DFT-r2SCAN predicts that Mg2BeO3 (Pm, #6) has a net magnetic moment of 0.00 μB per atom.